* V3O4 (I4/mmm, no. 139): r²SCAN relative volume change on filling with lithium 6.9 %, V_avg for Li intercalation 2.08 V, average binding energy Eb of Li inserted into the lattice voids 2.08 eV, energy above competing phases after full Li insertion 5 meV atom⁻¹, maximum lattice strain upon complete lithium intercalation 2.3 %